* Ti12Al6C5N (P-31m): PET-OMat-S (machine-learned potential) bulk modulus K 135 GPa
* SrMgAu2Zn (C2): optB88-vdW DOS near E_F (about ±0.4 eV) 0.451 states/eV per atom
* Mo3S3Se2Te (P1, no. 1), neutral Mo-site vacancy (next to 2 S, 2 Se and 2 Te), 36-atom simulation cell, with respect to the elemental phases: r²SCAN+rVV10 (remark: doubtful: it includes the strain energy of another functional's geometry) defect formation enthalpy ΔH_f 5.31 eV
* La3ZnN(11-20) surface (R-3c, no. 167), 7.0 Å slab: r²SCAN+D3(BJ) (remark: doubtful: it includes the strain energy of another functional's geometry) γ_surf 1.05 J/m^2